Calculated properties

orthorhombic NiPd4In in Cmmm, #65 by r²SCAN → volume 15 Å^3/atom
monoclinic Sr2Si3O8 in C2/m, #12 by HSE06 → calculated lowest direct bandgap 5.915 eV